{"compound": "anatase TiO2 with 2 Y for Ti and 2 F for O in 8 formula units", "system": "lowest arrangement found, stress-free, space group P-1", "method": "HSE06 on r²SCAN+rVV10 geometries", "remark": "not checked against measurements; the anatase cell is partly reconstructed", "computed band gap [eV]": 4.1}
{"compound": "model SiOCH: methylated a-SiO2, 2.8 Si-CH3 nm⁻², 1.4 OH nm⁻²", "system": "reaction PH3 → PH2* + H* (with the H going to the surface's O, opening one of the surface's Si-O bonds), 1.45 nm² surface unit cell", "method": "rev-vdW-DF2//r²SCAN+rVV10", "remark": "not checked against measurements; one patch of a glass that a learned potential made; the slab may have a lower form", "reaction energy (from the separated reactants to the adsorbed products) [eV]": 1.45}
{"compound": "the Σ5 (001) twist grain boundary in rock-salt ZrN", "method": "RPBE", "remark": "not checked against measurements", "grain boundary energy [J/m²]": 1.879}
{"compound": "a-HfO2 with a surface OH coverage of 6.7 per nm²", "system": "reaction O-H* + Hf(OtBu)4 → O-Hf(OtBu)3* + tBuOH (Hf(OtBu)4 = tetrakis(tert-butoxo)hafnium) at a full inhibitor layer of aniline (bound by aniline + OH* → C6H6N* + H2O; 4.2 per nm²), 1.19 nm² surface unit cell", "method": "HSE06-D3(BJ)//r²SCAN+rVV10", "remark": "not checked against measurements; a surface atom is drawn up, over an unknown barrier; an unconfirmed saddle; one patch of a glass that a learned potential made", "transition-state energy (relative to the separated reactants) [eV]": 1.58, "shift of the transition-state energy by the inhibitor (inhibited less uninhibited surface, each at its best site) [eV]": 3.71}
{"compound": "gaseous [Zr(NMe2)4]2", "method": "PBE0-D3(BJ)", "dipole moment [D]": 0.11, "HOMO energy [eV]": -5.23, "computed HOMO-LUMO gap [eV]": 4.89, "zero-point energy [kJ/mol]": 1719.2, "standard entropy at 298 K [J/(mol K)]": 967, "harmonic wavenumber of the strongest infrared band [cm-1]": 2964}
{"compound": "near-interfacial V_O defect with one H atom added, a-HfO2 on a-InGaZn4O7", "system": "distance from interface 1 into the amorphous InGaZn4O7: 1.8 Å", "method": "DFT-HSE06", "remark": "one site in one model; the passivant doesn't stay bonded at the defect; this method missed its lab check", "isotropic In-115 hyperfine coupling of the atom with the most spin (charge state +2) [MHz]": 4832.0}
{"compound": "CH2CHC(O)CHCHCCH on Mo(110)", "method": "detailed balance with unit sticking on optB88-vdW//rev-vdW-DF2", "remark": "the same calculation in rev-vdW-DF2 missed its lab check on binding energies", "log10 of the desorption rate constant in s⁻¹ (200 °C)": -52.8, "log10 of the desorption rate constant in s⁻¹ (300 °C)": -39.8, "log10 of the desorption rate constant in s⁻¹ (400 °C)": -30.7}
{"compound": "near-interface Si dangling bond (back bonds: 2 Si, 1 O) in a Hf0.5Zr0.5O2/SiO2/Si(001) stack", "system": "at a depth of 0.5 Å in Si, measured from interface 4 between its lower (001) face and SiO2", "method": "DFT-HSE06", "remark": "one site in one model", "net spin moment (charge state +1) [μB]": 0.00, "length of the Si atom's shortest bond, to O (charge state +1) [Å]": 1.594, "intrinsic atomic orbital (IAO) charge of the Si atom (charge state +1) [e]": 0.85}